DFT results

| formula | method | remark | calculated insulator band gap [eV] |
|---|---|---|---|
| amorphous Ga0.6Ba0.4O1.3 on 4H-SiC | dielectric-dependent PBE0 | a learned potential made the glass | 5.180 |
| a-Al0.8Sc0.2O1.5/WSe2 monolayer insulator-semiconductor interface | dielectric-dependent PBE0 | a learned potential made the glass; this method failed its lab check | 6.981 |
| amorphous Al0.9Si0.1O0.94N0.4 on 4H-SiC | dielectric-dependent PBE0 | a learned potential made the glass | 5.611 |
| a-ZrO2/InGaAs2 insulator-semiconductor interface | dielectric-dependent PBE0 | a learned potential made the glass; this method failed its lab check | 5.448 |
| a-Ta2O5/3C-SiC insulator-semiconductor interface | dielectric-dependent PBE0 | a learned potential made the glass; this method failed its lab check | 5.679 |
| amorphous Hf0.8Sr0.2O1.54N0.17 on GaN | dielectric-dependent PBE0 | a learned potential made the glass | 5.317 |
| a-Be0.6Ga0.4O1.2/4H-SiC insulator-semiconductor interface | dielectric-dependent PBE0 | a learned potential made the glass | 6.283 |
| amorphous Ba0.6Ta0.4O1.6 on monolayer MoSe2 | dielectric-dependent PBE0 | a learned potential made the glass; this method failed its lab check | 5.909 |